Computed values

Within scalar-relativistic CCSD(T), an isolated pair of neutral Tc and Ru atoms (lowest electronic state found, relative to the separate atoms) (remark: not checked against measurements) is found to have an interatomic potential at 1 Å of 182.0 eV, an interatomic potential at 1.1 Å of 107.5 eV, an interatomic potential at 1.2 Å of 62.63 eV, an interatomic potential at 1.3 Å of 35.33 eV, an interatomic potential at 1.4 Å of 18.75 eV and an interatomic potential at 1.5 Å of 8.634 eV.

a free pair of neutral nickel and barium atoms (lowest electronic state found, relative to the separate atoms) was studied in scalar-relativistic Hartree-Fock (remark: not checked against measurements), where its interatomic potential at 0.7 Å equals 718.6 eV, its interatomic potential at 0.8 Å equals 429.4 eV, its interatomic potential at 0.9 Å equals 257.1 eV, its interatomic potential at 1 Å equals 156.1 eV, its interatomic potential at 1.1 Å equals 97.16 eV and its interatomic potential at 1.2 Å equals 62.06 eV.

Within scalar-relativistic PBE0, a free pair of neutral magnesium and gallium atoms (lowest electronic state found, relative to the separate atoms) (remark: not checked against measurements) is found to have an interatomic potential at 0.2 Å of 7111.2 eV, an interatomic potential at 0.25 Å of 4516.3 eV, an interatomic potential at 0.3 Å of 2954.4 eV, an interatomic potential at 0.35 Å of 2002.8 eV, an interatomic potential at 0.4 Å of 1399.2 eV and an interatomic potential at 0.45 Å of 1004.7 eV.

a free pair of neutral scandium and xenon atoms (lowest electronic state found, relative to the separate atoms) was studied in scalar-relativistic ωB97M-V (remark: not checked against measurements), where its interatomic potential at 2 Å equals 6.380 eV, its interatomic potential at 2.2 Å equals 3.292 eV, its interatomic potential at 2.4 Å equals 1.743 eV, its interatomic potential at 2.6 Å equals 0.977 eV, its interatomic potential at 2.8 Å equals 0.587 eV and its interatomic potential at 3 Å equals 0.371 eV.

Within scalar-relativistic LDA, a free pair of neutral cesium and osmium atoms (lowest electronic state found, relative to the separate atoms) (remark: not checked against measurements) is found to have an interatomic potential at 0.4 Å of 8772.2 eV, an interatomic potential at 0.45 Å of 6091.1 eV, an interatomic potential at 0.5 Å of 4382.6 eV, an interatomic potential at 0.6 Å of 2428.7 eV, an interatomic potential at 0.7 Å of 1398.0 eV and an interatomic potential at 0.8 Å of 830.7 eV.

an isolated pair of neutral Cu and Nb atoms (lowest electronic state found, relative to the separate atoms) was studied in scalar-relativistic Hartree-Fock (remark: not checked against measurements), where its interatomic potential at 0.7 Å equals 554.5 eV, its interatomic potential at 0.8 Å equals 315.8 eV, its interatomic potential at 0.9 Å equals 189.3 eV, its interatomic potential at 1 Å equals 117.7 eV, its interatomic potential at 1.1 Å equals 74.57 eV and its interatomic potential at 1.2 Å equals 47.88 eV.

Within scalar-relativistic ωB97M-V, a free pair of neutral iron and xenon atoms (lowest electronic state found, relative to the separate atoms) (remark: not checked against measurements) is found to have an interatomic potential at 0.3 Å of 8680.4 eV, an interatomic potential at 0.35 Å of 5865.1 eV, an interatomic potential at 0.4 Å of 4114.4 eV, an interatomic potential at 0.45 Å of 2950.2 eV, an interatomic potential at 0.5 Å of 2111.8 eV and an interatomic potential at 0.6 Å of 1137.4 eV.

a free pair of neutral palladium and hafnium atoms (lowest electronic state found, relative to the separate atoms) was studied in scalar-relativistic CCSD(T) (remark: not checked against measurements), where its interatomic potential at 0.4 Å equals 7482.5 eV, its interatomic potential at 0.45 Å equals 5188.3 eV, its interatomic potential at 0.5 Å equals 3639.9 eV, its interatomic potential at 0.6 Å equals 1934.2 eV, its interatomic potential at 0.7 Å equals 1097.1 eV and its interatomic potential at 0.8 Å equals 635.3 eV.

Within scalar-relativistic MP2, an isolated pair of neutral Kr and Ru atoms (lowest electronic state found, relative to the separate atoms) (remark: not checked against measurements) is found to have an interatomic potential at 1.6 Å of 13.74 eV, an interatomic potential at 1.8 Å of 5.606 eV, an interatomic potential at 2 Å of 2.414 eV, an interatomic potential at 2.4 Å of 0.640 eV, an interatomic potential at 2.6 Å of 0.320 eV and an interatomic potential at 2.8 Å of 0.147 eV.

Within scalar-relativistic Hartree-Fock, an isolated pair of neutral Cd and In atoms (lowest electronic state found, relative to the separate atoms) (remark: not checked against measurements) is found to have an interatomic potential at 2.4 Å of 1.252 eV, an interatomic potential at 2.6 Å of 0.606 eV and an interatomic potential at 2.8 Å of 0.294 eV.

Within scalar-relativistic MP2, an isolated pair of neutral Mg and Hf atoms (lowest electronic state found, relative to the separate atoms) (remark: not checked against measurements; lacks spin-orbit coupling, which matters here) is found to have an interatomic potential at 0.9 Å of 157.3 eV, an interatomic potential at 1 Å of 106.1 eV, an interatomic potential at 1.1 Å of 70.89 eV, an interatomic potential at 1.2 Å of 47.79 eV, an interatomic potential at 1.3 Å of 32.65 eV and an interatomic potential at 1.4 Å of 22.43 eV.

Within scalar-relativistic r2SCAN, a free pair of neutral rubidium and strontium atoms (lowest electronic state found, relative to the separate atoms) (remark: not checked against measurements) is found to have an interatomic potential at 2.2 Å of 4.943 eV, an interatomic potential at 2.4 Å of 3.053 eV, an interatomic potential at 2.6 Å of 1.994 eV, an interatomic potential at 2.8 Å of 1.352 eV, an interatomic potential at 3 Å of 0.935 eV and an interatomic potential at 3.25 Å of 0.602 eV.

Within scalar-relativistic LDA, an isolated pair of neutral Ar and Nb atoms (lowest electronic state found, relative to the separate atoms) (remark: not checked against measurements) is found to have an interatomic potential at 2 Å of 1.435 eV, an interatomic potential at 2.2 Å of 0.225 eV, an interatomic potential at 2.4 Å of -0.176 eV, an interatomic potential at 2.6 Å of -0.248 eV and an interatomic potential at 2.8 Å of -0.216 eV.

Within scalar-relativistic PBE0, an isolated pair of neutral B and Pb atoms (lowest electronic state found, relative to the separate atoms) (remark: not checked against measurements; lacks spin-orbit coupling, which matters here) is found to have an interatomic potential at 1.4 Å of 8.893 eV, an interatomic potential at 1.5 Å of 4.939 eV, an interatomic potential at 1.6 Å of 2.299 eV, an interatomic potential at 1.8 Å of -0.694 eV and an interatomic potential at 2 Å of -2.164 eV.

Within scalar-relativistic PBE0, a free pair of neutral beryllium and titanium atoms (lowest electronic state found, relative to the separate atoms) (remark: not checked against measurements) is found to have an interatomic potential at 2.2 Å of -0.620 eV.

Within scalar-relativistic LDA, a free pair of neutral beryllium and chromium atoms (lowest electronic state found, relative to the separate atoms) (remark: not checked against measurements) is found to have an interatomic potential at 0.3 Å of 892.4 eV, an interatomic potential at 0.35 Å of 609.3 eV, an interatomic potential at 0.4 Å of 432.3 eV, an interatomic potential at 0.45 Å of 317.4 eV, an interatomic potential at 0.5 Å of 239.0 eV and an interatomic potential at 0.6 Å of 139.9 eV.

Within scalar-relativistic LDA, an isolated pair of neutral Mg and Cs atoms (lowest electronic state found, relative to the separate atoms) (remark: not checked against measurements) is found to have an interatomic potential at 0.5 Å of 1232.2 eV, an interatomic potential at 0.6 Å of 733.8 eV, an interatomic potential at 0.7 Å of 452.0 eV, an interatomic potential at 0.8 Å of 281.5 eV, an interatomic potential at 0.9 Å of 181.6 eV and an interatomic potential at 1 Å of 122.7 eV.

Within scalar-relativistic ωB97M-V, an isolated pair of neutral Ge and Zr atoms (lowest electronic state found, relative to the separate atoms) (remark: not checked against measurements) is found to have an interatomic potential at 2.2 Å of -1.629 eV.

Within scalar-relativistic r2SCAN, an isolated pair of neutral W and Os atoms (lowest electronic state found, relative to the separate atoms) (remark: not checked against measurements) is found to have an interatomic potential at 1 Å of 275.4 eV.

a free pair of neutral copper and arsenic atoms (lowest electronic state found, relative to the separate atoms) was studied in scalar-relativistic Hartree-Fock (remark: not checked against measurements), where its interatomic potential at 1.2 Å equals 38.48 eV, its interatomic potential at 1.3 Å equals 24.75 eV, its interatomic potential at 1.4 Å equals 15.88 eV, its interatomic potential at 1.5 Å equals 10.15 eV, its interatomic potential at 1.6 Å equals 6.390 eV and its interatomic potential at 1.8 Å equals 2.269 eV.

Within scalar-relativistic r2SCAN, a free pair of neutral cesium and lead atoms (lowest electronic state found, relative to the separate atoms) (remark: not checked against measurements) is found to have an interatomic potential at 0.9 Å of 616.3 eV, an interatomic potential at 1 Å of 394.2 eV and an interatomic potential at 1.1 Å of 257.0 eV.

Within scalar-relativistic MP2, an isolated pair of neutral Se and Br atoms (lowest electronic state found, relative to the separate atoms) (remark: not checked against measurements) is found to have an interatomic potential at 2 Å of -1.623 eV and an interatomic potential at 2.2 Å of -2.348 eV.

Within scalar-relativistic r2SCAN, an isolated pair of neutral C and Fe atoms (lowest electronic state found, relative to the separate atoms) (remark: not checked against measurements) is found to have an interatomic potential at 1.4 Å of -3.748 eV.

Within scalar-relativistic r2SCAN, a free pair of neutral hydrogen and lanthanum atoms (lowest electronic state found, relative to the separate atoms) (remark: not checked against measurements) is found to have an interatomic potential at 0.05 Å of 10547.1 eV, an interatomic potential at 0.07 Å of 6577.8 eV, an interatomic potential at 0.1 Å of 3815.2 eV, an interatomic potential at 0.125 Å of 2649.8 eV, an interatomic potential at 0.15 Å of 1946.7 eV and an interatomic potential at 0.2 Å of 1164.5 eV.